{"compound": "hexagonal gallium mononitride", "system": "Ir_i defect, charge 0, spin 1/2, about Cs symmetry, nucleus: Ga with 2 N at 1.85 to 1.88 Å and 1 Ir at 2.21 Å, 2.21 Å from the atom with the most spin", "method": "PBEsol on HSE06 geometries", "quadrupole coupling eQVzz/h of ⁶⁹Ga [MHz]": 117, "net spin on the atom (in its Voronoi cell) [electrons]": -0.004}